[r2SCAN+U] copper beryllium chromium oxide CuBe2CrO4 (P-3m1), temperature: 300: share of the heat-carrying phonons' scattering that is by four-phonon collisions at 300 K by the Boltzmann equation in r2SCAN+U = 6.7 %, free path beyond which half of the heat is carried at 300 K by the Boltzmann equation in r2SCAN+U = 60.8 nm
[r2SCAN+U] γ-Ni2SiO4, temperature: 300: share of the heat-carrying phonons' scattering that is by four-phonon collisions at 300 K by the Boltzmann equation in r2SCAN+U = 3.0 %, free path beyond which half of the heat is carried at 300 K by the Boltzmann equation in r2SCAN+U = 122.3 nm